Calculated properties

DLPNO-CCSD(T)/CBS//B3LYP-D4 plus ωB97M-V/SMD solvation predicts that the conversion of HOCl and Si(GeH₃)₄ to HCl and Si(GeH₃)₃(OGeH₃) in an aqueous medium (undissociated solutes at 1 mol L⁻¹ in pure water, no explicit solvent molecules) (remark: checked against only a few measurements) has a reaction free energy at 25 °C of -314.6 kJ mol⁻¹. ωB97M-V/SMD//B3LYP-D4 predicts that the conversion of S(O)₂(OH)(OOH) and SiH(OH)₂(SiH₃) to H₂SO₄ and Si(OH)₃(SiH₃) in an aqueous medium (undissociated solutes at 1 mol L⁻¹ in pure water, no explicit solvent molecules) (remark: checked against only a few measurements) has a reaction free energy at 25 °C of -470.8 kJ mol⁻¹ and a ΔE_elec of reaction of -478.5 kJ mol⁻¹. PBE0-D3(BJ)/SMD//B3LYP-D4 predicts that the conversion of H₂O₂ and Ge(OH)(OGeOH) to Ge(OH)(OOH) and Ge(OH)₂ in an aqueous medium (undissociated solutes at 1 mol L⁻¹ in pure water, no explicit solvent molecules) (remark: checked against only a few measurements) has a reaction free energy at 25 °C of 5.1 kJ mol⁻¹. DLPNO-CCSD(T)/CBS//B3LYP-D4 plus ωB97M-V/SMD solvation gives the conversion of SiHF₂(SiH₃) and S(O)₂(OH)(OOH) to H₂SO₄ and SiF₂(OH)(SiH₃) in an aqueous medium (undissociated solutes at 1 mol L⁻¹ in pure water, no explicit solvent molecules) (remark: checked against only a few measurements) a reaction free energy at 25 °C of -486.5 kJ mol⁻¹.